* AlPO4 with the CAN topology at 360 K and 3 bar, adsorption from 10% CF4 in N2, desorption down to 0.02 bar: PBE-D4 working capacity Δq 0.472 mmol/g
* SiO2 with the CAN topology at 480 K and 3 bar, adsorption from 10% SF6 in N2, desorption down to 0.02 bar: the DFT code (rVV10) working capacity Δq 0.390 mmol/g, fraction desorbed 38.7 %